Compound; Symmetry; System; Theory; Remark; Result
potassium lead zirconium selenide (K2PbZrSe4); P2/m; As-for-Se substitution (6-fold site), 1 in 16; HSE06 hybrid DFT; doubtful: it includes the strain energy of another functional's geometry; substitutional energy 2.07 eV
intermetallic NbCo2Ni; R-3m; (0001) facet, 6.2 Å film; SevenNet-l3i5 (machine-learned potential); -; specific surface energy 1.97 J/m^2
ruthenium silicide (Ru2Si); Pnma; Pb-for-Ru substitution (site 1 of 2), 6.25% Pb; MGGAC; -; near-Fermi-level density of states (DOS, window half-width ≈ 0.4 eV) 0.692 states/eV per atom
intermetallic TaMnCo2; Fm-3m; (110) facet, 8.3 Å film; HISS; doubtful: it includes the strain energy of another functional's geometry; specific surface energy 2.48 J/m^2
intermetallic SrLa4Ag5; -; thin (110)-oriented layer, about 8 Å thick; optB88-vdW; -; near-Fermi-level density of states (DOS, window half-width ≈ 0.2 eV) 1.124 states/eV per atom
intermetallic CaPtAl4; P21/m; Pb-for-Al substitution (4-fold site), 1 in 16; r2SCAN meta-GGA; -; near-Fermi-level density of states (DOS, window half-width ≈ 0.4 eV) 0.287 states/eV per atom
V6Ge2P; P31m; neutral V-on-Ge antisite, 27-atom cell; rev-vdW-DF2; -; near-Fermi-level density of states (DOS, window half-width ≈ 0.4 eV) 0.793 states/eV per atom
intermetallic MgZn2Al2; I4/mmm; (100) facet, 7.7 Å film; r2SCAN meta-GGA; -; specific surface energy 1.09 J/m^2
CoPt2Cu; P4/mmm; (110) surface, 3.8 Å film; HSE06 hybrid DFT; doubtful: it includes the strain energy of another functional's geometry; specific surface energy 1.90 J/m^2
As3 In4 P1; Cm; (010) facet, 10.7 Å film; r2SCAN meta-GGA; -; electron affinity 4.09 eV
intermetallic Y3In4; R-3; Cd-for-In substitution (8-fold site), 1 in 16; HSE06 hybrid DFT; -; substitutional energy 0.32 eV
intermetallic Ir2Pd3; R-3m; -; MGGAC; -; near-Fermi-level density of states (DOS, window half-width ≈ 0.2 eV) 1.234 states/eV per atom